DFT results

According to PBEsol, LaPt in Cmcm has an electronic density of states near the Fermi level (within about 0.2 eV) of 0.725 states/eV per atom and a ⟨v$_{F}$⟩ of 5.502 10⁵ m/s.
At the r2SCAN level, a neutral Ga-on-Nb antisite in NbZn2Ga in P4/mmm (32-atom cell) shows an electronic density of states near the Fermi level (within about 0.4 eV) of 0.229 states/eV per atom.
According to LDA, substitutional Te on the Sb site in Al$_{2}$As$_{3}$In$_{2}$Sb in P3m1 (1 out of 4) (remark: doubtful: it includes the strain energy of another functional's geometry) has a substitutional energy of 0.14 eV.
At the r2SCAN level, the (110) facet of Ge$_{2}$IrNi in Pmc2$_{1}$ (9.1 Å thick) shows a specific surface energy of 1.46 J m-2.
According to HSE06, the (001) surface of RbLiBr2 in P4/nmm (9.6 Å film) has an ionisation energy of 6.44 eV.
At the HSE06 level, Cd$_{6}$OS$_{5}$ in R3 shows a volume per atom of 23.8 Å³/atom.
At the PBEsol+DMFT level, a neutral Pd vacancy (next to 1 Co and 11 Pd) in CoPd8 in I4/mmm (27-atom cell) shows a maximum long-time d-shell magnetic moment in the paramagnetic phase of 1.927 Bohr magnetons and a maximum equal-time d-shell moment of 2.006 Bohr magnetons.
At the WC level, As$_{8}$Cd$_{4}$GeSn$_{3}$ in I$\bar{4}$m2 (remark: doubtful: it includes the strain energy of another functional's geometry) shows a ΔH$_{mix}$ relative to CdGeAs$_{2}$ (P$\bar{4}$m2) and CdSnAs$_{2}$ (P$\bar{4}$m2) of 4.238 meV per atom.
According to HSE06, the (110) facet of Ca$_{2}$Nb$_{2}$O$_{7}$ in C2/m (16.4 Å thick) has a specific surface energy of 0.69 J m-2.
According to HSE06, the (11$\bar{2}$0) facet of HfPo in P6$_{3}$/mmc (7.4 Å thick) (remark: doubtful: it includes the strain energy of another functional's geometry) has a specific surface energy of 0.60 J m-2.
According to LDA, the (100) surface of BaCaSb in P4/nmm (12.3 Å film) has an electronic density of states near the Fermi level (within about 0.2 eV) of 1.195 states/eV per atom.
At the HSE06 level, O$_{6}$Sn$_{5}$ in P2$_{1}$/c shows a calculated maximum gap around the Fermi energy of 2.137 eV and a calculated energy gap between occupied and unoccupied states of 2.137 eV.
According to r2SCAN+D3(BJ), a neutral S vacancy (site 6 of 10) in TaMo4S10 in Cm (30-atom cell, from the pure elements) has a formation energy E$_{f}$ of 3.30 eV.
According to HSEsol, CaGe$_{2}$O$_{5}$ in P$\bar{1}$ has a calculated maximum gap around the Fermi energy of 4.538 eV and a calculated energy gap between occupied and unoccupied states of 4.538 eV.
At the LDA level, Ag$_{3}$Mg$_{4}$Rh in P4/mmm shows an electronic density of states near the Fermi level (within about 0.4 eV) of 0.291 states/eV per atom.
At the r2SCAN+rVV10 level, the (100) facet of PbTe$_{3}$ in P4/nmm (8.9 Å thick) shows a work function φ of 4.57 eV.
According to PET-MAD-S 1.6 (machine-learned potential), Na2CdSiSe4 in I-42m has a volume per atom of 23.8 Å³/atom.
According to HSE06, Sn substituting for Sb in Al2PSb in I-42d (1 in 16) has a calculated maximum gap around the Fermi energy of 1.059 eV, a calculated energy gap between occupied and unoccupied states of 0.387 eV, a total spin moment m$_{s}$ of the cell of 1 Bohr magnetons and a maximum site-projected spin moment of 0.175 Bohr magnetons.
At the vdW-DF3-opt2 level, a neutral Sr vacancy in SrRuP in P4/nmm (24-atom cell, from the pure elements) (remark: doubtful: it includes the strain energy of another functional's geometry) shows a formation energy E$_{f}$ of 2.44 eV.
According to r2SCAN, the (11$\bar{2}$0) facet of AlInNSb in P3m1 (7.8 Å thick) has an E$_{vac}$ − E$_{CBM}$ of 4.61 eV.
At the HSE06 level, substitutional Bi on the Sb site in Cu$_{3}$SbTe$_{4}$ in Pmn2$_{1}$ (1 out of 4) (remark: doubtful: it includes the strain energy of another functional's geometry) shows a substitutional energy of 0.27 eV.
According to HSE06, Cl$_{2}$CrO$_{2}$Tl in Pmm2 has a calculated energy gap of 2.60 eV.
According to r2SCAN, CuGa$_{4}$Ir$_{2}$Sr in R$\bar{3}$m has an electronic density of states near the Fermi level (within about 0.2 eV) of 0.424 states/eV per atom.
According to r2SCAN, substitutional Al on the Ge site in BaGeO$_{5}$Zr in C2/c (1 out of 4) has a total spin moment m$_{s}$ of the cell of 1 Bohr magnetons and a maximum site-projected spin moment of 0.531 Bohr magnetons.